Calculated properties

crystal  symmetry  method  result
Pd6Cu5In  Cmmm  r2SCAN meta-GGA  V/N 13.9 Å^3/atom
NaRu2(P2O7)2  P-1  r2SCAN meta-GGA  4d orbital population per Ru atom (occupied states) 6.0; normalized first moment of the occupied Ru 4d projected density of states about E_F -3.23 eV; 3p orbital population per P atom (occupied states) 1.0; normalized first moment of the occupied P 3p projected density of states about E_F -7.37 eV; 2p orbital population per O atom (occupied states) 4.8; normalized first moment of the occupied O 2p projected density of states about E_F -5.19 eV
Ba2LaNpS6  P21/c  r²SCAN+rVV10  conduction-band effective mass 47.00 m_0
Ba2ScZn3Sn4  P-4m2  r2SCAN meta-GGA  volume-specific absorption cross-section σ_abs/V of a small sphere in H₂O (400–700 nm) 14 μm²/μm³; volume-specific absorption cross-section σ_abs/V of a small sphere in H₂O (700–1350 nm) 6.3 μm²/μm³
cubic N2O4  Im-3  r²SCAN+rVV10  modulus of the oxygen nuclear quadrupole coupling e²Qq/h 11.3 MHz; highest ν_NQR(O) 3.12 MHz
Ra2ZnBi2  Ibam  r²SCAN+rVV10 shifted to the HSE06 gap  long-wavelength refractive index 3.60; electronic part of the relative permittivity (ε_el) 12.9; real part of the complex refractive index at 589 nm 3.94; optical birefringence (λ → ∞) 0.267; optical birefringence at 589 nm 0.194; optical absorption edge at 1 μm⁻¹ (direct transitions only) 0.86 eV
CuMgP2O7  P-1  r2SCAN meta-GGA  effective mass of holes at an angle of 15° to [1−11] 20 m_0; effective mass of holes at an angle of 22° to [110] 30 m_0
K2SrNp2O7  I4/mmm  r²SCAN+U  formation enthalpy -2.95 eV atom⁻¹
CaCu2Al10  Fmmm  r2SCAN meta-GGA  hyperbolic window width 0.00 eV; average imaginary part of the interband relative permittivity (800–2500 nm) 81
NiRhCm2O6  P21/c  r²SCAN+U  Fermi-level DOS including spin-orbit effects 0.51 per eV per atom
C6H14Cl6N2Pt  R-3m  r²SCAN+rVV10  m_h* (ab plane) 7.2 m_0; hole effective mass along c 18 m_0
La4BiSb3  I4/mmm  r²SCAN+rVV10  formation enthalpy -1.47 eV atom⁻¹